DFT results

At the r²SCAN level, a (010)-oriented surface of Y2CoSi2 (C2/m) (6.1 Å thin film) shows a work function of 3.73 eV.
At the PBEsol level, the neutral v_Sc defect in a sheet of ScTe3 (supercell size: 32 atoms) (remark: doubtful) shows a work function of 4.83 eV.